With HSE06+BSE, we obtain for CS<sub>2</sub> (P4<sub>2</sub>/mnm, no. 136) (1 GPa) an E<sub>B</sub> of the lowest-lying direct exciton of 2.012 eV and a lowest bright exciton energy of 1.877 eV.

With HSE06+BSE, we obtain for O2IF (Cc) an E<sub>B</sub> of the lowest-lying direct exciton of 0.954 eV, a lowest bright exciton energy of 3.626 eV and a real part of the complex refractive index at 589 nm with excitonic effects of 2.121.

Calculations on C<sub>2</sub>H<sub>6</sub>Zn (P2<sub>1</sub>/c, no. 14) (3 GPa) with HSE06+BSE yield an E<sub>B</sub> of the lowest-lying direct exciton of 0.976 eV, a lowest bright exciton energy of 4.975 eV and a real part of the complex refractive index at 589 nm with excitonic effects of 2.007.

Calculations on Ar (P6<sub>3</sub>/mmc, no. 194) (8 GPa) with HSE06+BSE yield an E<sub>B</sub> of the lowest-lying direct exciton of 1.298 eV, a lowest bright exciton energy of 9.978 eV and a real part of the complex refractive index at 589 nm with excitonic effects of 1.611. As measured, Ar (fcc, Fm-3m) at ambient pressure has an exciton binding energy of 2.36 eV (Wannier series Rydberg, fitted for n >= 2). As measured, Ar (solid, Fm-3m) at ambient pressure has a refractive index of 1.291 (at 589 nm, 20 K).

With HSE06+BSE, we obtain for CBr4 (I-42m) (at 1 GPa) an E<sub>B</sub> of the lowest-lying direct exciton of 1.591 eV.

Calculations on rhombohedral S with HSE06+BSE yield an E<sub>B</sub> of the lowest-lying direct exciton of 1.062 eV and a lowest bright exciton energy of 3.069 eV.

With G0W0+BSE, we obtain for La2TaNbO8 (P2) (remark: doubtful) an E<sub>B</sub> of the lowest-lying direct exciton of 0.939 eV and a real part of the complex refractive index at 589 nm with excitonic effects of 2.171.

Calculations on SnH2F2 (C2/c) with G0W0+BSE yield an E<sub>B</sub> of the lowest-lying direct exciton of 0.890 eV, a lowest bright exciton energy of 7.604 eV and a real part of the complex refractive index at 589 nm with excitonic effects of 1.699.

Calculations on LiLuS<sub>2</sub> (R-3m, no. 166) with HSE06+BSE (remark: doubtful) yield an E<sub>B</sub> of the lowest-lying direct exciton of 0.410 eV, a lowest bright exciton energy of 3.735 eV and a real part of the complex refractive index at 589 nm with excitonic effects of 2.621.

Calculations on Sc3SbIn2F14 (Imm2) with HSE06+BSE yield an E<sub>B</sub> of the lowest-lying direct exciton of 1.010 eV, a lowest bright exciton energy of 4.273 eV and a real part of the complex refractive index at 589 nm with excitonic effects of 1.877.

With HSE06+BSE, we obtain for C6H11NO5 (P1) an E<sub>B</sub> of the lowest-lying direct exciton of 3.183 eV and a real part of the complex refractive index at 589 nm with excitonic effects of 1.658.

With HSE06+BSE, we obtain for C2H9N4O4Bi (Cc) an E<sub>B</sub> of the lowest-lying direct exciton of 1.667 eV, a lowest bright exciton energy of 3.439 eV and a real part of the complex refractive index at 589 nm with excitonic effects of 1.890.

With G0W0+BSE, we obtain for Na<sub>2</sub>RbAsF<sub>6</sub> (Fm-3m, no. 225) an E<sub>B</sub> of the lowest-lying direct exciton of 1.761 eV, a lowest bright exciton energy of 3.835 eV, an onset of the high-absorption region (α ≥ 10/μm) of 3.662 eV, a reflectance (589 nm) of 4.770 % and a real refractive index (589 nm) of 1.559.

Calculations on ZrS<sub>2</sub>O<sub>6</sub> (P-3m1, no. 164) with G0W0+BSE yield an E<sub>B</sub> of the lowest-lying direct exciton of 0.997 eV, a lowest bright exciton energy of 5.208 eV and a real part of the complex refractive index at 589 nm with excitonic effects of 1.922.

With HSE06+BSE, we obtain for MgLa<sub>2</sub>TiO<sub>6</sub> (R-3, no. 148) (remark: doubtful) an E<sub>B</sub> of the lowest-lying direct exciton of 0.712 eV, a lowest bright exciton energy of 4.336 eV and a real part of the complex refractive index at 589 nm with excitonic effects of 2.285.

Calculations on BaHfSb<sub>2</sub>O<sub>8</sub> (C2/m, no. 12) with HSE06+BSE yield an E<sub>B</sub> of the lowest-lying direct exciton of 1.320 eV, a lowest bright exciton energy of 3.086 eV and a real part of the complex refractive index at 589 nm with excitonic effects of 1.919.

Calculations on MgGeO<sub>3</sub> (P2<sub>1</sub>/m, no. 11) with HSE06+BSE yield an E<sub>B</sub> of the lowest-lying direct exciton of 0.762 eV, a lowest bright exciton energy of 4.646 eV and a real part of the complex refractive index at 589 nm with excitonic effects of 1.803. When MgGeO3 (phase not stated) is measured, the refractive index is 1.755 (at 589 nm, middle principal value).

With G0W0+BSE, we obtain for C<sub>8</sub>H<sub>4</sub>N<sub>2</sub> (P2<sub>1</sub>/c, no. 14) an E<sub>B</sub> of the lowest-lying direct exciton of 1.396 eV, a lowest bright exciton energy of 4.505 eV and a real part of the complex refractive index at 589 nm with excitonic effects of 1.763.

Calculations on CaLa<sub>2</sub>ZrO<sub>6</sub> (R-3, no. 148) with HSE06+BSE (remark: doubtful) yield an E<sub>B</sub> of the lowest-lying direct exciton of 0.715 eV, a lowest bright exciton energy of 5.361 eV, an onset of the high-absorption region (α ≥ 10/μm) of 5.258 eV, a reflectance (589 nm) of 12.93 % and a real refractive index (589 nm) of 2.123.

With HSE06+BSE, we obtain for ThZrTiO6 (Cm) (remark: doubtful) an E<sub>B</sub> of the lowest-lying direct exciton of 0.884 eV, a lowest bright exciton energy of 4.244 eV and a real part of the complex refractive index at 589 nm with excitonic effects of 2.216.

With HSE06+BSE, we obtain for RbSbF<sub>4</sub> (C2, no. 5) an E<sub>B</sub> of the lowest-lying direct exciton of 1.731 eV, a lowest bright exciton energy of 4.019 eV and a real part of the complex refractive index at 589 nm with excitonic effects of 1.714.

Calculations on CO<sub>2</sub>-III (Cmce, no. 64) (1 GPa) with HSE06+BSE yield an E<sub>B</sub> of the lowest-lying direct exciton of 4.729 eV and a real part of the complex refractive index at 589 nm with excitonic effects of 1.534. Measurements on CO2 (solid, Pa-3) at ambient pressure find a refractive index of 1.41 (at 589 nm).

Calculations on Mg<sub>4</sub>PbSiO<sub>8</sub> (P3m1, no. 156) with HSE06+BSE yield an E<sub>B</sub> of the lowest-lying direct exciton of 1.046 eV, a lowest bright exciton energy of 2.897 eV, an onset of the high-absorption region (α ≥ 10/μm) of 2.789 eV, a reflectance (589 nm) of 10.57 % and a real refractive index (589 nm) of 1.964.

Calculations on Rb<sub>2</sub>CaHgF<sub>6</sub> (Fm-3m, no. 225) with G0W0+BSE yield an E<sub>B</sub> of the lowest-lying direct exciton of 2.682 eV and a real part of the complex refractive index at 589 nm with excitonic effects of 1.486.

With HSE06+BSE, we obtain for CH7Ga3O (P-1) an E<sub>B</sub> of the lowest-lying direct exciton of 1.196 eV and a lowest bright exciton energy of 2.693 eV.

With HSE06+BSE, we obtain for COTe (R3m) (+2% uniaxial strain along [11-20], other dimensions held) an E<sub>B</sub> of the lowest-lying direct exciton of 2.872 eV and a lowest bright exciton energy of 3.321 eV.

With HSE06+BSE, we obtain for CF4 (Cmc21) an E<sub>B</sub> of the lowest-lying direct exciton of 3.591 eV, a lowest bright exciton energy of 9.152 eV and a real part of the complex refractive index at 589 nm with excitonic effects of 1.332.

With HSE06+BSE, we obtain for Ge3AsO4F3 (P1) an E<sub>B</sub> of the lowest-lying direct exciton of 1.207 eV, a lowest bright exciton energy of 3.734 eV and a real part of the complex refractive index at 589 nm with excitonic effects of 2.004.

With G0W0+BSE, we obtain for 2H-YCuO<sub>2</sub> (under biaxial strain of -4.5% in the (0001) plane, other dimensions fixed) an E<sub>B</sub> of the lowest-lying direct exciton of 0.706 eV, an onset of the high-absorption region (α ≥ 10/μm) of 2.965 eV, a reflectance (589 nm) of 20.23 % and a real refractive index (589 nm) of 2.635.

Calculations on LiCaCl<sub>3</sub> (Cmc2<sub>1</sub>, no. 36) (+2.25% shear, axes [001] and [010]) with HSE06+BSE yield an E<sub>B</sub> of the lowest-lying direct exciton of 1.134 eV, a lowest bright exciton energy of 5.996 eV and a real part of the complex refractive index at 589 nm with excitonic effects of 1.884.

Calculations on SiO<sub>2</sub> (P6<sub>3</sub>22, no. 182) (uniaxial strain ε = -0.8% along [0001]) with HSE06+BSE yield an E<sub>B</sub> of the lowest-lying direct exciton of 1.317 eV and a real part of the complex refractive index at 589 nm with excitonic effects of 1.503. When unstrained SiO2 (amorphous, fused quartz) is measured, the refractive index is 1.46 (visible). When unstrained SiO2 (α-quartz, P3121) is measured, the exciton binding energy is 0.6 eV (single crystal, approximate, absorption edge minus first exciton peak).

With HSE06+BSE, we obtain for double perovskite Ca<sub>2</sub>MgWO<sub>6</sub> an E<sub>B</sub> of the lowest-lying direct exciton of 1.583 eV, a lowest bright exciton energy of 3.800 eV, an onset of the high-absorption region (α ≥ 10/μm) of 3.712 eV, a reflectance (589 nm) of 13.08 % and a real refractive index (589 nm) of 2.133.